tungstenite (tungsten disulfide) in P63/mmc, Ge replacing W (GeW) / HSE06 / highest stable charge: 0.00 e / lowest stable charge: -2 e
β-gallium oxide, K replacing Ga (KGa), Wyckoff position 4i, 6-fold coordinated by O, average bond length 2.00 Å / r2SCAN with HSE06 band edges (remark: a further charge may be stable) / highest stable charge: 0.00 e
zinc-blende cadmium sulfide in F-43m, Na interstitial (Na_i) / r2SCAN with HSE06 band edges (remark: a lower state may be missing) / highest stable charge: 1 e / lowest stable charge: 0.00 e
3C-silicon carbide, Cl interstitial (Cl_i) / HSE06 (remark: a lower state may be missing; this method missed its lab check) / highest stable charge: 1 e / lowest stable charge: 0.00 e